First-principles data

GGA-PBE predicts that the (100) surface of TiGeSi in C2/c (6.4 Å film) has an electronic DOS in a window of about ±0.2 eV centered on the Fermi energy of 0.644 states/eV per atom.